GFN1-xTB (tight binding) run on ordered Ge0.1875Si0.8125 (Cm) (remark: doubtful) finished: electron band mass = 0.33 mₑ
rVV10 run on B3N2As (P63/mmc), on the lattice of B3N2P (remark: doubtful: the gap is so narrow that the bands may be inverted) finished: electron band mass = 0.06 mₑ
DFT (PBEsol) run on BaSrHf2O6 (P4/mmm), uniaxial [001] strain of +2.4% finished: electron band mass = 0.46 mₑ
LDA+U run on ScCu2InO4 (C2/m), under biaxial strain of -3% in the (010) plane finished: electron band mass = 0.50 mₑ
r2SCAN meta-GGA run on HfZr3O8 (C222), -1.5% biaxial strain in the (100) plane finished: electron band mass = 0.62 mₑ
DFT (PBE) run on ScOBiS2 (P4/nmm) (remark: doubtful: the k-points may have missed a band edge, or a crossing of bands) finished: electron band mass = 0.22 mₑ
r2SCAN meta-GGA run on GaTe, ultrathin sheet finished: electron band mass = 0.27 mₑ
DFT (PBEsol) run on Na3PAs2I2 (Fmm2) (remark: doubtful) finished: electron band mass = 1.30 mₑ